Calculated properties

compound & symmetry & case & theory & remark & formation energy with Fermi level in mid gap [eV] \\
\hline
Ca3P14Si8 & P2_1/c & Ge replacing P (Ge_P), 4e position (0.42, 0.68, 0.72), grown under conditions most conducive to this defect & r2SCAN with HSE06 band edges & - & 0.89 \\
H5PdRb3 & P4/mbm & Pd interstitial (Pd_i), in equilibrium with the competing phases the host would decompose into & r2SCAN with HSE06 band edges & further charges may be stable & 1.07 \\
Dy2S4Zn & Pnma & Dy interstitial (Dy_i), in the growth limit that most favours this defect & r2SCAN with HSE06 band edges & further charges may be stable & 0.53 \\
Ag2La2O2SeTe & P4mm & N replacing O (N_O), in the growth limit that most favours this defect & r2SCAN with HSE06 band edges & - & 1.72 \\
CHo2N6Si4 & P2_1/c & Sm replacing Ho (Sm_Ho), 4e position (0.17, 0.07, 0.91), grown under conditions most conducive to this defect & r2SCAN with HSE06 band edges & Its formation energy is below zero at every Fermi level, so either the crystal takes up this defect in bulk, or a competing phase that would limit it isn't listed & -0.19 \\
Ga4S7Sn & Pc & interstitial H atom (H_i), in the growth limit that most favours this defect & r2SCAN with HSE06 band edges & - & 1.31 \\
ordered Sc0.125Ga0.875N & Cm & C replacing N (C_N), 2a site (0.69, 0, 0.0), most favorable growth conditions for the defect & r2SCAN with HSE06 band edges & further charges may be stable & 1.82 \\
La2MgTe5Zn & Cmc2_1 & Zn-on-Mg antisite defect (Zn_Mg), in the growth limit that most favours this defect & r2SCAN+rVV10 with HSE06 band edges & - & 0.65 \\